Computed values

Q: What does HSE06 give for the Ta_Hf-Y_Zr associate in monoclinic ordered Hf0.5Zr0.5O2 [Pc] (ordered alloy) (remark: some electrons of Ta_Hf–Y_Zr(-4) may be the host's own)?
A: The total spin moment for q = -4 is 0 Bohr magnetons.

Q: What does r2SCAN with HSE06 band edges give for Ni on In's site in AgBi2InS5 [Cmc21] (in the growth that favours it most)?
A: The midgap formation energy is 0.41 eV.

Q: What does r2SCAN with HSE06 band edges give for O_i in orthorhombic GaVO4 [Cmcm] (in the growth regime where the defect forms most readily)?
A: The formation energy at the VBM for charge state +1 is 1.47 eV, the formation energy at the VBM for charge state 0 is 3.05 eV, the formation energy at the VBM for charge state -1 is 6.86 eV and the formation energy at the VBM for charge state -2 is 9.73 eV.

Task: estimate the HSE06 result for a (001)-oriented monoclinic Ba2VS4 surface [P21/m] (Ba-terminated, with S beneath, from the bulk band edges).
Answer: E_vac − E_VBM 4.3 eV

Task: estimate the HSE06 result for the random-alloy phase of In0.369Ga0.631P [F-43m].
Answer: band gap from the valence band maximum to the conduction band edge near k = (0.85, 0, 0) 2.30 eV, energy separation between the VBM and the lowest conduction band at the L point 2.35 eV and band gap from the valence band maximum to the conduction band edge near k = (0.39, 0.39, 0.39) 2.41 eV

Task: estimate the r2SCAN result for tetragonal Ti2Cu [I4/mmm].
Answer: volume per atom 15 Å3/atom

Task: estimate the r2SCAN result for vacancy-mediated S diffusion on the O sublattice in polar orthorhombic HfO2 [Pca21] (q = +2).
Answer: migration energy (Em) parallel to [0 0 1] 1.59 eV, max. ETS over solute jumps 0.43 eV, upper limit of the migration energy within the (0 1 0) plane 1.92 eV and upper-bound estimate of the three-dimensional migration energy barrier 2.14 eV

Task: estimate the r2SCAN result for the random-alloy phase of Gd0.75Sc0.25AlO3 [Pnma].
Answer: E_form -3.6 eV/atom

Task: estimate the r2SCAN+rVV10 with HSE06 band edges result for interstitial H in Cu2HgSiTe3Se [Cm] (in the growth that favours it most).
Answer: formation energy at the VBM for charge state +1 1.29 eV and formation energy at the VBM for charge state -1 2.04 eV

Task: estimate the r2SCAN+rVV10 result for a (11-20)-oriented hexagonal K6HgSe4 surface [P63mc] (K-terminated, with KSe beneath).
Answer: surface energy σ 0.3 J/m²

Q: What does HSE06 give for Re_W in 2H-WSe2 [P63/mmc] (remark: the donor level of Re_W is probably too deep)?
A: The ε(0/+) − Ev is 1.09 eV, the donor ionization energy (0/+) is 0.36 eV, the acceptor ionization energy (−/0) is 1.41 eV and the Ec − ε(−/0) is 0.04 eV.

Task: estimate the r2SCAN result for Sr3Cu2Fe2O5S2 [I4/mmm].
Answer: E_hull 0.0 meV atom⁻¹, cohesive energy 5.01 eV/atom and calculated density 5.32 g/cm³

Q: What does HSE06 give for Sn on Si's site next to interstitial Cr in diamond cubic Si [Fd-3m]?
A: The Eb for (Sn_Si-Cr_i)⁺ formed from Sn_Si⁰ + Cr_i⁺ (positive means attraction) is 0.05 eV.

Task: estimate the r2SCAN result for a (001)-oriented monoclinic LiSr3IrO6 surface [C2/c] (O-terminated, with LiSr beneath, from the bulk band edges).
Answer: E_vac − E_VBM 3.7 eV

Task: estimate the DD-RSH-CAM result for Va_S in rhombohedral ordered Mg0.8Hg0.2S [R3m] (site at 0 0 0.95, multiplicity 3, Wyckoff letter a) (remark: further charges may be stable).
Answer: ε(0/2+) − Ev 1.38 eV, Ec − ε(0/2+) 1.78 eV, ε(2−/0) − Ev 2.82 eV and Ec − ε(2−/0) 0.34 eV

Q: What does r2SCAN give for the (100) surface of CuTh2(PO4)3 [C2/c] (ending in half a plane of O over P)?
A: The surface energy σ is 1.1 J/m².

Q: What does r2SCAN+rVV10 with HSE06 band edges give for In_Cd in cubic ordered CdTe0.25Se0.75 [P-43m] (in the growth regime where the defect forms most readily) (remark: further charges may be stable)?
A: The formation energy at the VBM for charge state +1 is -1.08 eV and the formation energy at the VBM for charge state 0 is 0.31 eV.

Task: estimate the r2SCAN with HSE06 band edges result for Cl_S in gudmundite (FeSbS).
Answer: unpaired-spin count for q = +1 0.00, unpaired-spin count for q = 0 1 and unpaired-spin count for q = -1 0.00

Q: What does r2SCAN with HSE06 band edges give for N_P in orthorhombic CdP2 [Pna21] (Wyck. 4a, frac. coords. 0.01 0.73 0.15, most defect-favoring growth limit)?
A: The formation energy at the VBM for charge state +2 is 2.81 eV, the formation energy at the VBM for charge state 0 is 1.82 eV, the formation energy at the VBM for charge state -1 is 4.14 eV and the formation energy at the VBM for charge state -2 is 6.12 eV.

Q: What does r2SCAN+U give for the (010) surface of Sr2MoO4 [Pbca] (ending in O over Sr)?
A: The outward relaxation of surface O atoms relative to the slab center is 0.00 angstrom.

Q: What does r2SCAN give for the (101) surface of LaMgGe [P4/nmm] (ending in La over Mg)?
A: The outward relaxation of surface La atoms relative to the slab center is -0.23 angstrom.

Q: What does r2SCAN give for a neutral Zn vacancy in Sc2Mg2Cu2AuZn [P-4m2] (Zn-rich)?
A: The energy of formation is 1.1 eV.

Q: What does r2SCAN give for a (10-11)-oriented hexagonal EuCdSn surface [P63mc] (Eu-terminated, with Cd beneath)?
A: The work function Φ is 2.8 eV.

Q: What does r2SCAN give for the (10-11) surface of α-MoB2 [P6/mmm] (ending in B over Mo)?
A: The outward relaxation of surface B atoms relative to the slab center is -0.04 angstrom.